Relaxed structures from a DFT study of Sb at the Σ13 (510)[001] symmetric tilt grain boundary in bcc Mo

They can include metastable forms and reference structures, such as a clean host or a free molecule. Learned potentials proposed many of the starting structures, and made any amorphous part.

A slab (Mo125Sb), relaxed in r2SCAN with the first 18 atoms held:
126
Lattice="4.7262 8.0329 0 -4.7262 8.0329 0 0 0 38.15" pbc="T T F"
Mo -0.001 0.581 16.855
Mo -1.576 8.614 16.855
Mo 1.574 8.614 16.855
Mo -0.001 3.778 17.191
Mo -1.576 11.811 17.191
Mo 1.574 11.811 17.191
Mo -3.152 6.834 18.464
Mo -0.001 6.834 18.464
Mo 3.15 6.834 18.464
Mo -3.152 9.975 18.459
Mo -0.001 9.975 18.459
Mo 3.15 9.975 18.459
Mo -0.001 3.777 19.731
Mo -1.576 11.81 19.731
Mo 1.574 11.81 19.731
Mo -0.001 0.579 20.065
Mo -1.576 8.612 20.065
Mo 1.574 8.612 20.065
Mo -1.577 4.217 6.505
Mo 1.574 4.218 6.505
Mo -0.001 12.25 6.505
Mo -1.576 7.395 7.108
Mo 1.575 7.393 7.107
Mo -0.002 15.427 7.107
Mo -0.001 2.526 7.527
Mo -1.577 10.559 7.527
Mo 1.574 10.559 7.526
Mo -3.152 5.577 8.118
Mo -0.001 5.577 8.118
Mo 3.15 5.577 8.118
Mo -3.152 8.632 8.733
Mo -0.001 8.632 8.733
Mo 3.15 8.632 8.733
Mo -1.577 3.689 9.407
Mo 1.574 3.689 9.407
Mo -0.001 11.722 9.407
Mo -1.577 6.793 10.054
Mo 1.574 6.793 10.054
Mo -0.001 14.826 10.054
Mo -0.001 1.839 10.616
Mo -1.577 9.871 10.616
Mo 1.574 9.872 10.616
Mo -0.001 4.946 11.225
Mo -1.577 12.979 11.225
Mo 1.574 12.979 11.225
Mo -3.152 8.028 11.87
Mo -0.001 8.028 11.87
Mo 3.15 8.027 11.87
Mo -1.576 3.086 12.464
Mo 1.574 3.087 12.464
Mo -0.001 11.12 12.464
Mo -1.576 6.18 13.14
Mo 1.574 6.18 13.14
Mo -0.001 14.213 13.14
Mo -0.001 1.226 13.718
Mo -1.577 9.26 13.718
Mo 1.574 9.26 13.718
Mo -0.001 4.348 14.279
Mo -1.577 12.381 14.279
Mo 1.575 12.381 14.279
Mo -3.152 7.411 15.007
Mo -0.001 7.411 15.007
Mo 3.15 7.411 15.007
Mo -3.152 10.495 15.479
Mo -0.001 10.495 15.479
Mo 3.15 10.495 15.479
Mo -1.576 5.631 16.268
Mo 1.574 5.631 16.268
Mo -0.001 13.665 16.268
Mo -1.576 5.63 20.658
Mo 1.574 5.63 20.658
Mo -0.001 13.665 20.654
Mo -3.152 10.498 21.437
Mo -0.001 10.498 21.437
Mo 3.15 10.498 21.438
Mo -3.152 7.412 21.913
Mo -0.001 7.41 21.908
Mo 3.15 7.412 21.913
Mo -0.001 4.352 22.644
Mo -1.576 12.383 22.639
Mo 1.575 12.383 22.639
Mo -0.001 1.227 23.19
Mo -1.576 9.259 23.2
Mo 1.574 9.259 23.2
Mo -1.576 6.182 23.799
Mo 1.574 6.182 23.799
Mo -0.001 14.217 23.789
Mo -1.576 3.096 24.459
Mo 1.574 3.096 24.459
Mo -0.001 11.133 24.462
Mo -3.151 8.028 25.038
Mo -0.001 8.028 25.031
Mo 3.149 8.028 25.038
Mo -0.001 4.957 25.706
Mo -1.578 12.981 25.684
Mo 1.576 12.981 25.684
Mo -0.001 1.863 26.291
Mo -1.577 9.887 26.302
Mo 1.575 9.887 26.302
Mo -1.571 6.797 26.921
Mo 1.569 6.797 26.921
Mo -0.001 14.833 26.913
Mo -1.578 3.711 27.531
Mo 1.577 3.711 27.531
Mo -0.001 11.732 27.544
Mo -0.001 8.636 28.097
Mo -3.156 8.653 28.094
Mo 3.154 8.653 28.094
Mo -3.153 5.544 28.754
Mo 3.151 5.544 28.754
Mo -0.001 5.551 28.819
Mo -0.001 2.44 29.426
Mo -1.563 10.488 29.421
Mo 1.562 10.487 29.421
Mo -1.605 7.465 30.017
Mo 1.603 7.465 30.018
Mo -0.001 15.456 30.058
Mo -1.638 4.356 30.553
Mo 1.636 4.356 30.553
Mo -0.001 12.416 30.627
Mo -3.185 9.273 31.039
Mo 3.184 9.273 31.039
Mo -0.001 9.253 31.056
Mo -3.159 6.098 31.671
Mo 3.158 6.098 31.671
Sb -0.001 6.201 32.069

A slab (Mo125Sb), relaxed in r2SCAN with the first 18 atoms held:
126
Lattice="4.7262 8.0329 0 -4.7262 8.0329 0 0 0 38.15" pbc="T T F"
Mo -0.001 0.581 16.855
Mo -1.576 8.614 16.855
Mo 1.574 8.614 16.855
Mo -0.001 3.778 17.191
Mo -1.576 11.811 17.191
Mo 1.574 11.811 17.191
Mo -3.152 6.834 18.464
Mo -0.001 6.834 18.464
Mo 3.15 6.834 18.464
Mo -3.152 9.975 18.459
Mo -0.001 9.975 18.459
Mo 3.15 9.975 18.459
Mo -0.001 3.777 19.731
Mo -1.576 11.81 19.731
Mo 1.574 11.81 19.731
Mo -0.001 0.579 20.065
Mo -1.576 8.612 20.065
Mo 1.574 8.612 20.065
Mo -1.583 4.21 6.505
Mo 1.568 4.21 6.505
Mo -0.007 12.243 6.505
Mo -1.581 7.388 7.108
Mo 1.569 7.385 7.107
Mo -0.008 15.42 7.107
Mo -0.007 2.518 7.527
Mo -1.582 10.551 7.527
Mo 1.569 10.551 7.527
Mo -3.157 5.57 8.118
Mo -0.006 5.569 8.118
Mo 3.145 5.569 8.118
Mo -3.157 8.624 8.733
Mo -0.006 8.624 8.733
Mo 3.145 8.625 8.733
Mo -1.581 3.682 9.406
Mo 1.569 3.682 9.407
Mo -0.006 11.715 9.406
Mo -1.581 6.787 10.054
Mo 1.57 6.787 10.054
Mo -0.006 14.82 10.054
Mo -0.005 1.833 10.616
Mo -1.581 9.866 10.616
Mo 1.57 9.865 10.616
Mo -0.005 4.94 11.225
Mo -1.58 12.973 11.225
Mo 1.57 12.973 11.225
Mo -3.155 8.023 11.87
Mo -0.005 8.022 11.87
Mo 3.146 8.022 11.87
Mo -1.58 3.082 12.463
Mo 1.571 3.082 12.464
Mo -0.004 11.115 12.463
Mo -1.579 6.175 13.14
Mo 1.571 6.176 13.14
Mo -0.004 14.208 13.14
Mo -0.004 1.223 13.719
Mo -1.579 9.256 13.719
Mo 1.572 9.256 13.719
Mo -0.004 4.346 14.279
Mo -1.579 12.379 14.279
Mo 1.572 12.378 14.279
Mo -3.153 7.409 15.007
Mo -0.002 7.409 15.007
Mo 3.148 7.409 15.007
Mo -3.153 10.493 15.479
Mo -0.002 10.493 15.478
Mo 3.148 10.493 15.479
Mo -1.577 5.631 16.27
Mo 1.574 5.631 16.268
Mo -0.002 13.664 16.269
Mo -1.575 5.631 20.656
Mo 1.575 5.63 20.656
Mo -0.001 13.664 20.657
Mo -3.151 10.498 21.433
Mo -0.001 10.498 21.438
Mo 3.151 10.498 21.438
Mo -3.151 7.412 21.915
Mo -0.001 7.411 21.909
Mo 3.151 7.411 21.909
Mo 0 4.351 22.642
Mo -1.575 12.383 22.642
Mo 1.576 12.384 22.634
Mo 0.001 1.226 23.198
Mo -1.576 9.259 23.198
Mo 1.576 9.26 23.195
Mo -1.576 6.185 23.794
Mo 1.576 6.187 23.792
Mo 0.002 14.218 23.794
Mo -1.573 3.095 24.465
Mo 1.576 3.094 24.455
Mo -0.001 11.128 24.465
Mo 0 8.029 25.035
Mo 3.152 8.029 25.035
Mo -3.15 8.037 25.064
Mo 0.001 4.949 25.683
Mo -1.574 12.982 25.683
Mo 1.576 12.988 25.669
Mo 0.001 1.854 26.296
Mo -1.574 9.887 26.296
Mo 1.577 9.888 26.297
Mo -1.574 6.801 26.908
Mo 1.577 6.802 26.914
Mo 0.001 14.834 26.908
Mo -1.58 3.705 27.531
Mo 1.577 3.696 27.536
Mo 0.008 11.738 27.531
Mo 0.004 8.65 28.112
Mo 3.15 8.65 28.112
Mo -3.149 8.656 28.171
Mo -3.149 5.536 28.735
Mo 0.008 5.543 28.732
Mo 3.146 5.543 28.732
Mo -0.023 2.468 29.394
Mo -1.549 10.501 29.394
Mo 1.577 10.483 29.447
Mo -1.557 7.415 30.016
Mo 1.577 7.422 30.047
Mo -0.015 15.448 30.016
Mo -1.589 4.393 30.62
Mo 1.577 4.352 30.636
Mo 0.018 12.426 30.62
Mo -0.016 9.269 31.059
Mo 3.17 9.269 31.059
Mo -3.149 6.1 31.624
Mo 0.026 6.074 31.625
Mo 3.128 6.075 31.625
Sb -3.149 9.388 31.556

A slab (Mo125Sb), relaxed in r2SCAN with the first 18 atoms held:
126
Lattice="4.7262 8.0329 0 -4.7262 8.0329 0 0 0 38.15" pbc="T T F"
Mo -0.001 0.581 16.855
Mo -1.576 8.614 16.855
Mo 1.574 8.614 16.855
Mo -0.001 3.778 17.191
Mo -1.576 11.811 17.191
Mo 1.574 11.811 17.191
Mo -3.152 6.834 18.464
Mo -0.001 6.834 18.464
Mo 3.15 6.834 18.464
Mo -3.152 9.975 18.459
Mo -0.001 9.975 18.459
Mo 3.15 9.975 18.459
Mo -0.001 3.777 19.731
Mo -1.576 11.81 19.731
Mo 1.574 11.81 19.731
Mo -0.001 0.579 20.065
Mo -1.576 8.612 20.065
Mo 1.574 8.612 20.065
Sb -3.155 9.284 5.599
Mo 1.571 4.195 6.462
Mo -1.578 4.276 6.518
Mo -0.005 12.309 6.518
Mo 1.572 7.287 7.082
Mo -1.579 7.425 7.056
Mo -0.004 15.458 7.056
Mo -0.06 2.51 7.52
Mo -1.523 10.543 7.52
Mo 1.572 10.569 7.56
Mo 0.012 5.537 8.12
Mo 3.131 5.537 8.12
Mo -3.155 5.568 8.125
Mo -3.154 8.618 8.72
Mo 0.014 8.613 8.728
Mo 3.13 8.613 8.728
Mo -1.592 3.686 9.427
Mo 1.572 3.671 9.408
Mo 0.009 11.719 9.427
Mo -1.572 6.789 10.035
Mo -0.01 14.822 10.035
Mo 1.572 6.779 10.05
Mo -0.009 1.837 10.604
Mo -1.573 9.87 10.604
Mo 1.572 9.867 10.624
Mo -0.004 4.94 11.23
Mo -1.578 12.973 11.23
Mo 1.572 12.981 11.231
Mo -3.154 8.026 11.857
Mo -0.004 8.022 11.864
Mo 3.149 8.022 11.864
Mo -1.577 3.078 12.465
Mo 1.573 3.079 12.461
Mo -0.004 11.111 12.465
Mo -1.577 6.175 13.135
Mo 1.573 6.173 13.137
Mo -0.003 14.208 13.135
Mo -0.001 1.22 13.717
Mo -1.579 9.253 13.717
Mo 1.573 9.253 13.72
Mo -0.002 4.344 14.283
Mo -1.578 12.377 14.283
Mo 1.573 12.379 14.282
Mo -3.153 7.41 15.006
Mo -0.002 7.409 15.007
Mo 3.15 7.409 15.007
Mo -3.152 10.492 15.477
Mo -0.002 10.493 15.478
Mo 3.15 10.493 15.479
Mo -1.577 5.63 16.266
Mo 1.574 5.631 16.268
Mo -0.001 13.663 16.265
Mo -1.575 5.632 20.654
Mo 1.575 5.631 20.655
Mo -0.002 13.665 20.654
Mo -3.151 10.499 21.433
Mo -0.002 10.501 21.439
Mo 3.151 10.501 21.439
Mo -3.151 7.414 21.915
Mo -0.001 7.414 21.907
Mo 3.15 7.414 21.907
Mo -0.001 4.355 22.644
Mo -1.576 12.388 22.644
Mo 1.575 12.385 22.633
Mo 0 1.231 23.199
Mo -1.576 9.264 23.199
Mo 1.575 9.265 23.196
Mo -1.577 6.188 23.793
Mo 1.575 6.19 23.794
Mo 0.001 14.221 23.793
Mo -1.575 3.102 24.468
Mo 1.575 3.103 24.455
Mo -0.001 11.135 24.468
Mo 0 8.033 25.029
Mo 3.15 8.033 25.029
Mo -3.151 8.043 25.05
Mo 0.002 4.954 25.69
Mo -1.578 12.986 25.69
Mo 1.575 12.994 25.662
Mo 0.002 1.863 26.296
Mo -1.578 9.896 26.296
Mo 1.575 9.898 26.299
Mo -1.579 6.807 26.9
Mo 1.575 6.812 26.907
Mo 0.003 14.84 26.9
Mo -1.575 3.712 27.543
Mo 1.575 3.701 27.544
Mo -0.001 11.745 27.543
Mo -0.005 8.659 28.101
Mo 3.155 8.659 28.101
Mo -3.151 8.665 28.154
Mo -3.151 5.556 28.721
Mo 0 5.566 28.746
Mo 3.151 5.566 28.746
Mo -0.012 2.477 29.416
Mo -1.563 10.509 29.416
Mo 1.575 10.486 29.441
Mo 1.575 7.439 30.023
Mo -1.574 7.452 30.001
Mo -0.001 15.485 30.001
Mo -1.58 4.409 30.607
Mo 1.576 4.396 30.619
Mo 0.006 12.442 30.607
Mo -0.073 9.274 31.021
Mo 3.224 9.274 31.021
Mo -3.151 6.118 31.601
Mo 0.027 6.117 31.626
Mo 3.124 6.117 31.626
